{"compound": "BaCuZn2", "space_group": "R-3m, rhombohedral", "method": "GGA-PBEsol", "cell volume per atom [Å³/atom]": 22.6}
{"compound": "chalcopyrite CuGaTe2", "system": "uniaxial strain ∥ [100]: +2%", "method": "PET-OMat-S (machine-learned potential)", "cell volume per atom [Å³/atom]": 28.4}
{"compound": "MoPtAl2", "space_group": "P4/mmm, tetragonal", "method": "rev-vdW-DF2", "cell volume per atom [Å³/atom]": 14.7}
{"compound": "chalcopyrite-type ZnSiP2", "system": "under an applied pressure of 10 GPa", "method": "r²SCAN", "cell volume per atom [Å³/atom]": 17.3}